DFT results

formula & case & method & remark & log₁₀ of the net reaction rate per surface site (s⁻¹) at 150 °C, side reactions ignored & log₁₀ of the net reaction rate per surface site (s⁻¹) at 250 °C, side reactions ignored & log₁₀ of the net reaction rate per surface site (s⁻¹) at 350 °C, side reactions ignored \\
\hline
a-SiO2 with an OH site density of 4.1 sites/nm² & reaction O-[C5H13O2Si]* + Ru(EtCp)2 → O-Ru(EtCp)* + [C5H13O2Si]EtCp (Ru(EtCp)2 = bis(ethylcyclopentadienyl)ruthenium) at a full inhibitor layer of trimethoxy(propyl)silane (bound by Si(nPr)(OMe)3 + H* → SiC5H13O2* + CH4O; 2.8 per nm²), 1.45 nm² cell, gas at 10 Pa & transition-state theory on r2SCAN+rVV10 & not checked against measurements; from a constrained structure, not a true saddle; one patch of a glass that a learned potential made; the final products' energy is unknown; the slab has a lower form; with estimated vibrations & -64.9 & -53.1 & -45.1 \\